With r²SCAN, we obtain for CuNa4Cl5 (space group C2/m) a stabilisation energy of the self-trapped hole relative to the delocalised hole of 0.94 eV and an energy of the self-trapped hole level above the valence band maximum of 2.46 eV.

With r²SCAN, we obtain for Ge3Te2O12 (space group R-3) a stabilisation energy of the self-trapped hole relative to the delocalised hole of 0.97 eV, an energy of the self-trapped hole level above the valence band maximum of 2.42 eV and a depth of the self-trapped hole level on O of 2.42 eV.

With r²SCAN, we obtain for TaBiCa2O6 (space group R3) a stabilisation energy of the self-trapped hole relative to the delocalised hole of 0.39 eV and an energy of the self-trapped hole level above the valence band maximum of 1.26 eV.

With r2SCAN+rVV10, we obtain for Mg3NF3 (space group Pm-3m) a stabilisation energy of the self-trapped hole relative to the delocalised hole of 1.03 eV and an energy of the self-trapped hole level above the valence band maximum of 2.55 eV.

With r²SCAN, we obtain for Cs2CuAlCl6 (space group C2/c) a stabilisation energy of the self-trapped hole relative to the delocalised hole of 1.16 eV and an energy of the self-trapped hole level above the valence band maximum of 2.23 eV.

With r²SCAN, we obtain for ReCs3O5 (space group Cmcm) a stabilisation energy of the self-trapped hole relative to the delocalised hole of 1.28 eV and an energy of the self-trapped hole level above the valence band maximum of 2.80 eV.

With r²SCAN, we obtain for CuNaP2O6 (space group C2/c) a stabilisation energy of the self-trapped hole relative to the delocalised hole of 1.04 eV and an energy of the self-trapped hole level above the valence band maximum of 1.99 eV.

Calculations on TlSbF6 (space group R-3) with r2SCAN+rVV10 yield a stabilisation energy of the self-trapped hole relative to the delocalised hole of 0.98 eV and an energy of the self-trapped hole level above the valence band maximum of 2.56 eV.

With r²SCAN, we obtain for WSnNaCs4O3F9 (space group P21/m) a stabilisation energy of the self-trapped hole relative to the delocalised hole of 1.14 eV and an energy of the self-trapped hole level above the valence band maximum of 2.90 eV.

With r2SCAN+rVV10, we obtain for CsRbSH2Se (space group Pm) a stabilisation energy of the self-trapped hole relative to the delocalised hole of 0.68 eV and an energy of the self-trapped hole level above the valence band maximum of 2.24 eV.

With r²SCAN, we obtain for V2Mg2O7 (space group C2/c) a stabilisation energy of the self-trapped hole relative to the delocalised hole of 0.58 eV and an energy of the self-trapped hole level above the valence band maximum of 1.49 eV.

With r2SCAN+rVV10, we obtain for K5H(CN2)2 (space group P4/ncc) a stabilisation energy of the self-trapped hole relative to the delocalised hole of 0.55 eV and an energy of the self-trapped hole level above the valence band maximum of 1.31 eV.